DFT-LDA run on ZnIn₂SnN₄ (space group I4̄) finished: formation energy per atom = -0.23 eV/atom
MACE-MPA-0 (machine-learned potential) run on MgZrRu₄ (space group F4̄3m) finished: formation energy per atom = -0.14 eV/atom
PET-OMat-S (machine-learned potential) run on Ca2RhAgN (space group P4/mmm) finished: formation energy per atom = -0.59 eV/atom
PET-MAD-S 1.6 (machine-learned potential) run on ordered CdS₀.₇₅Se₀.₂₅ (space group P3m1) finished: formation energy per atom = -0.81 eV/atom
BEEF-vdW run on CaAu₂InS₄ (space group I4̄2m) finished: formation energy per atom = -0.69 eV/atom
PET-MAD-S 1.6 (machine-learned potential) run on ordered Ge₀.₅Si₃.₅C (space group R3m) finished: formation energy per atom = 0.31 eV/atom
PET-OMat-S (machine-learned potential) run on MgMnSn (space group P4/nmm) finished: formation energy per atom = -0.03 eV/atom
HSE run on InGa₂AlAs₄ (space group P3m1) (remark: doubtful: it includes the strain energy of another functional's geometry) finished: formation energy per atom = -0.45 eV/atom
r²SCAN run on ZrAgZn (space group P6̄m2) finished: formation energy per atom = -0.18 eV/atom
HSE run on antiperovskite Ca₃SnO (space group Pm3̄m) finished: formation energy per atom = -1.67 eV/atom
vdW-DF2 run on Sr₂Mn₂OS₂F₂ (space group I4/mmm) finished: formation energy per atom = -2.49 eV/atom
r2SCAN+D3(BJ)-ATM run on NaBaCaAgBr₆ (space group R3) (remark: doubtful: it includes the strain energy of another functional's geometry) finished: formation energy per atom = -2.03 eV/atom
PET-MAD-S 1.6+D3(BJ) (machine-learned potential) run on NaAsTe2 (space group R3m) finished: formation energy per atom = -0.43 eV/atom
OFR2 run on TaV₂C (space group P6₃/mmc) (remark: doubtful: it includes the strain energy of another functional's geometry) finished: formation energy per atom = -0.34 eV/atom
r2SCAN+D3(BJ) run on In₄S₄TeSe (space group Imm2) (remark: doubtful: it includes the strain energy of another functional's geometry) finished: formation energy per atom = -0.70 eV/atom
HSE run on FeRhF₆ (space group R3̄) finished: formation energy per atom = -2.24 eV/atom
SevenNet-0 (machine-learned potential) run on ordered Hf₀.₅Ti₀.₅Ga (space group P4/mmm) finished: formation energy per atom = -0.51 eV/atom
DFT-LDA run on WRh4 (space group I4/mmm) finished: formation energy per atom = -0.08 eV/atom
GGA-PBEsol run on CuAg (space group P6̄m2) finished: formation energy per atom = 0.14 eV/atom
GGA-PBEsol run on hafnon (hafnium silicate) finished: formation energy per atom = -3.25 eV/atom [experiment: formation enthalpy = -2050.6 kJ/mol, or -3.5422 eV/atom (hafnon (zircon structure), 298 K, drop solution calorimetry)]
r²SCAN run on La4SeS3Po2 (space group Cm) finished: formation energy per atom = -2.22 eV/atom
AM05 run on Cs₂PdF₃Cl (space group Amm2) finished: formation energy per atom = -2.11 eV/atom
DFT-LDA run on MoNbAl₂ (space group P4/mmm) finished: formation energy per atom = -0.19 eV/atom
rVV10 run on Ti3S2Se3Te (space group P3m1) finished: formation energy per atom = -1.13 eV/atom